We ran G0W0 from r²SCAN on zincblende MgTe (start: r²SCAN) and found that its least direct gap by G0W0 from r2SCAN is 4.13 eV and its excess of the least direct gap over the band gap by G0W0 from r2SCAN is 0.00 eV. Experiment gives MgTe (F-43m) a band gap of 3.4 eV (zincblende, direct, low temperature).

We ran RPBE against the same mixture relaxed again on Ir1 Mg1 Os1 V1 [F-43m] (compare: mixture) and found that its energy in RPBE above the mixture of its competing phases is 53 meV per atom.

When Ag1 Nb3 [C2/m] is calculated with r²SCAN, the energy of formation is 0.02 eV/atom.

When the (10-17) facet of Cs1 Lu1 O2 [R-3m] is calculated with r²SCAN+rVV10, the surface energy is 0.58 J/m2.

When TiRuO4 [Cmmm] is calculated with r²SCAN, the largest atomic moment is 1.05 μB, the magnetisation is 0.00 T, the size of the spin polarisation at Fermi level is 0.00 % and the lead of parallel spins over the best other order is -84 meV per magnetic atom.

We ran r²SCAN+rVV10 on Br1 F1 Ga2 La5 Ni2 Pt1 Si3 [P-3m1] and found that its volume is 22.4 Å³/atom.

When Au1 O2 Y1 [P63/mmc] is calculated with r²SCAN, the net moment is 0.00 μB/atom.

When Co2 Fe4 Ga1 Sb2 [Cmcm] is calculated with r²SCAN, the energy of formation is 0.06 eV/atom.

We ran r²SCAN on the (22-1) surface of Zr8O3N2 [C2/m] and found that its work function is 3.47 eV.

We ran r²SCAN on N26 Ta1 Ti24 [P3m1] and found that its density is 5.79 g/cm³, its energy above competing phases is 40 meV/atom, its cohesive energy is 6.66 eV/atom and its states at Fermi level is 0.40 per eV per atom.

We ran r²SCAN+U on the neutral point defect v_{O} in Cr1 Ge1 Li1 O4 [P4122] (under oxygen-rich conditions) and found that its defect formation energy is 4.33 eV.

When Ga2 O9 Y4 [P21/c] is calculated with r²SCAN+rVV10, the net moment is 0.00 μB/atom.

We ran r²SCAN+rVV10 on the (100) surface of MgCdSe2 [P-4m2] and found that its surface energy is 0.56 J/m2.

When Sr8CuNiFe2Ge4O24 [P4mm] is calculated with r²SCAN, the shear modulus is 107 GPa and the Young's modulus is 264 GPa.

We ran r²SCAN+rVV10 on Na1 Sb1 Te2 [Fd-3m] and found that its shear modulus is 21 GPa and its Young's modulus is 52 GPa.

We ran PBEsol on the (331) facet of L21 Pd2HfSn and found that its work function is 4.48 eV.

We ran r²SCAN on the (010) surface of Ca3Si2Se6 [C2/m] and found that its ionization energy is 5.03 eV.

We ran r²SCAN on ordered Ge0.2Si0.8 [I41/a] and found that its net moment is 0.00 μB/atom.

We ran r²SCAN+U on O4 Rh1 V1 [P2/c] and found that its density is 6.10 g/cm³, its energy above competing phases is 34 meV/atom and its states at Fermi level is 0.06 per eV per atom.

We ran HSE06 on InAlS2 [I4/mcm] and found that its calculated band gap is 0.42 eV.

We ran r²SCAN on ScZr2Ge3 [Cmcm] and found that its bulk modulus is 118 GPa.

We ran r²SCAN on B5 Hf3 Hg1 [P-3m1] and found that its net moment is 0.00 μB/atom.

When the neutral point defect v_{O} in Ni2 O12 Th7 [I4/mmm] is calculated with r²SCAN, the change of the net moment by a vacancy is 0.00 μB.

When ordered In0.5Ga0.5O [R-3m] is calculated with r²SCAN, the net moment is 0.00 μB/atom.

When the (112) facet of C1 S3 Tl2 [Cmcm] is calculated with r²SCAN+rVV10, the ionization energy is 4.37 eV.

We ran r²SCAN on the (321) facet of Ag1 Ca3 Pd12 [Im-3m] and found that its surface energy is 1.34 J/m2.

We ran r²SCAN on ordered Hf0.25Zr0.75O2 [I-42m] (remark: without LO-TO splitting) and found that its top optical phonon is 708 cm-1.

We ran r²SCAN on NdMgNi4 [F-43m] and found that its shear modulus is 55 GPa and its Young's modulus is 144 GPa.

We ran HSE06 on Si6P2S9 [C2] and found that its calculated least direct gap is 3.23 eV, its density is 2.40 g/cm³ and its energy above competing phases is 89 meV/atom.

We ran r²SCAN on Co2TiSi [Fm-3m] and found that its bulk modulus is 218 GPa.

We ran r²SCAN on Sr2Th3CSb3 [P63/mcm] and found that its shear modulus is 33 GPa and its Young's modulus is 84 GPa.

We ran HSE06 on Al1 As2 Cs1 Li4 S1 [Ibam] and found that its calculated least direct gap is 2.17 eV and its calculated band gap with spin-orbit coupling is 2.09 eV.